Sb₄S₃SeTe₂ (#6), two-dimensional crystal, 2 layers by DFT-LDA (remark: doubtful) => electron affinity 4.73 eV
HfZrSe2Te2 (Pm), neutral Se interstitial, 24-atom cell by rev-vdW-DF2 => density of states within about 0.4 eV of the Fermi level 0.341 states/eV per atom